Calculations on MgZnO2 (P4/nmm, tetragonal) (pressurized to 1.5 GPa) with PBEsol yield a lowest Γ-point phonon frequency excluding acoustic modes (imaginary reported as negative) of 123.9 cm-1, a lattice thermal conductivity (κ_xx + κ_yy + κ_zz)/3 at 300 K of 14.56 W/(m K), a κ_L perpendicular to c at 300 K of 16.24 W/(m K), a lattice thermal conductivity in the c direction at 300 K of 11.22 W/(m K) and an average lattice thermal conductivity of the isotopically pure crystal at 300 K of 14.84 W/(m K).